{"compound": "NiLiNa2H6", "space_group": "Fm-3m", "system": "under 3 GPa", "method": "r2SCAN", "density of states within about 0.2 eV of the Fermi level [states/eV per atom]": 0.251}
{"compound": "LuFe2CoC", "space_group": "P4/mmm", "system": "on the lattice of ScFe2CoC", "method": "HLE17", "remark": "doubtful: a control may not isolate what it is meant to, or may not be quite as described", "density of states within about 0.2 eV of the Fermi level [states/eV per atom]": 0.624, "spin polarisation near the Fermi level [%]": -17.27}
{"compound": "Au5Sr", "space_group": "P6/mmm", "method": "r2SCAN", "remark": "doubtful", "density of states within about 0.2 eV of the Fermi level [states/eV per atom]": 0.384}
{"compound": "PbGeS3", "space_group": "P-31m", "method": "vdW-DF3-opt1", "remark": "doubtful", "density of states within about 0.2 eV of the Fermi level [states/eV per atom]": 0.529}
{"compound": "TiV4C5", "space_group": "R-3m", "system": "under 3 GPa", "method": "PBEsol", "density of states within about 0.2 eV of the Fermi level [states/eV per atom]": 0.415}
{"compound": "GaPtTi", "space_group": "P6_3/mmc", "method": "r2SCAN", "density of states within about 0.2 eV of the Fermi level [states/eV per atom]": 0.564, "shear modulus (Hill average) [GPa]": 64.80, "Young's modulus (Hill average) [GPa]": 173.4, "elastic constant C11 [GPa]": 327.8, "elastic constant C12 [GPa]": 164.4, "elastic constant C13 [GPa]": 102.2}
{"compound": "Hf2SnS4Te2", "space_group": "P3m1", "system": "-2.4% biaxial strain in the (0001) plane", "method": "HSE06+D3(BJ)", "density of states within about 0.2 eV of the Fermi level [states/eV per atom]": 0.167}
{"compound": "Co4Ir2MoTa", "space_group": "Cmmm", "system": "-1.5% [001] uniaxial strain", "method": "PBEsol", "density of states within about 0.2 eV of the Fermi level [states/eV per atom]": 0.821, "spin polarisation near the Fermi level [%]": 5.71, "largest spin moment on one atom [μB]": 0.088, "energy relative to the unstrained cell [meV/atom]": 2.969, "uniaxial stress, positive in tension [GPa]": -4.881}
{"compound": "rock salt indium phosphide", "space_group": "Fm-3m", "system": "uniaxial strain ∥ [110]: +2.4%, transverse dimensions constant", "method": "HSE06", "density of states within about 0.2 eV of the Fermi level [states/eV per atom]": 0.430, "mean Fermi velocity [10⁵ m/s]": 8.063, "energy relative to the unstrained cell [meV/atom]": 4.111, "uniaxial stress, positive in tension [GPa]": 3.013}
{"compound": "ordered Ba0.5Sr0.5RuO3", "space_group": "Imm2", "method": "PBEsol", "density of states within about 0.2 eV of the Fermi level [states/eV per atom]": 0.509, "spin polarisation near the Fermi level [%]": -7.20, "largest spin moment on one atom [μB]": 1.145}
{"compound": "Ir6CrTa", "space_group": "P4/mmm", "method": "PBEsol+SOC", "density of states within about 0.2 eV of the Fermi level [states/eV per atom]": 0.672, "largest spin moment on one atom [μB]": 1.580, "largest orbital moment on one atom, in size [μB]": 0.026}
{"compound": "CeAg2N2", "space_group": "P-3m1", "system": "(0001)-plane biaxial strain: +2.4%", "method": "PBEsol", "density of states within about 0.2 eV of the Fermi level [states/eV per atom]": 0.100, "energy relative to the unstrained cell [meV/atom]": 8.694, "mean in-plane stress, positive in tension [GPa]": 4.159}
{"compound": "TiY3N", "space_group": "Pm-3m", "method": "SCAN", "remark": "doubtful", "density of states within about 0.2 eV of the Fermi level [states/eV per atom]": 0.597, "largest spin moment on one atom [μB]": 1.314}
{"compound": "Al4CuLaGe2", "space_group": "R-3m", "method": "r2SCAN", "density of states within about 0.2 eV of the Fermi level [states/eV per atom]": 0.178, "shear modulus (Hill average) [GPa]": 59.35, "Young's modulus (Hill average) [GPa]": 144.9, "elastic constant C11 [GPa]": 171.5, "elastic constant C12 [GPa]": 44.36, "elastic constant C13 [GPa]": 44.58}
{"compound": "Al2La4O", "space_group": "I4/mmm", "system": "using the La4In2O cell parameters", "method": "mBEEF", "density of states within about 0.2 eV of the Fermi level [states/eV per atom]": 0.518}
{"compound": "Ti2FeIr", "space_group": "P4/mmm", "method": "vdW-DF2", "density of states within about 0.2 eV of the Fermi level [states/eV per atom]": 0.715, "mean Fermi velocity [10⁵ m/s]": 3.420, "spin polarisation near the Fermi level [%]": 37.65, "largest spin moment on one atom [μB]": 0.981}